Simulation summary

At the r²SCAN level, In₂Cu₅Ir₅ [No. 13] (2 + 2 superlattice) shows a density of 14.37 g/cm³, a mean distance to the nearest neighbour of 2.588 Å, a lattice constant a of 13.21 Å, a lattice constant b of 5.490 Å, a lattice constant c of 4.807 Å and a β of the conventional cell of 90.10 °. According to r²SCAN, ScGaGeTe [No. 11] (2 + 2 superlattice) has a density of 5.244 g/cm³, a mean distance to the nearest neighbour of 2.628 Å, a lattice constant a of 8.692 Å, a lattice constant b of 4.075 Å, a lattice constant c of 11.26 Å and a β of the conventional cell of 91.31 °. According to r²SCAN, ordered Hf₀.₅Zr₀.₅Si₀.₅Ge₀.₅Se₄ [No. 82] (1 + 1 superlattice) has a density of 6.154 g/cm³, a mean distance to the nearest neighbour of 2.431 Å, a lattice constant a of 6.220 Å, a lattice constant c of 13.98 Å, a mean distance from Si to its 4 nearest neighbours of 2.327 Å and a mean distance from Ge to its 4 nearest neighbours of 2.421 Å. At the r²SCAN level, IrRuO4 [P21] (2 + 2 superlattice) shows a density of 10.26 g/cm³, a mean distance to the nearest neighbour of 1.986 Å, a lattice constant a of 6.889 Å, a lattice constant b of 4.872 Å, a lattice constant c of 6.895 Å and a β of the conventional cell of 90.02 °. According to r²SCAN, ordered GeAs₀.₅P₀.₅ [No. 38] (3 + 3 superlattice) has a density of 5.447 g/cm³, a mean distance to the nearest neighbour of 2.440 Å, a lattice constant a of 15.28 Å, a lattice constant b of 5.126 Å, a lattice constant c of 5.868 Å and a mean distance from P to its 5 nearest neighbours of 2.539 Å. According to HSE, ordered Mg₀.₂₅Cd₀.₂₅Zn₀.₂₅Hg₀.₂₅Se [No. 25] (1 + 1 superlattice) has a density of 5.540 g/cm³, a mean distance to the nearest neighbour of 2.575 Å, a lattice constant a of 4.229 Å, a lattice constant b of 4.235 Å, a lattice constant c of 12.02 Å and a mean distance from Zn to its 4 nearest neighbours of 2.502 Å. According to r²SCAN, HfPd₂Cu [No. 123] has a density of 12.29 g/cm³, a mean distance to the nearest neighbour of 2.777 Å, a lattice constant a of 3.988 Å, a lattice constant c of 3.866 Å and a mean distance from Pd to its 12 nearest neighbours of 2.791 Å. According to HSE, ordered KAlSe₀.₅S₁.₅ [No. 8] has a density of 2.997 g/cm³, a mean distance to the nearest neighbour of 2.636 Å, a lattice constant a of 16.01 Å, a lattice constant b of 3.657 Å, a lattice constant c of 6.327 Å and a β of the conventional cell of 113.2 °.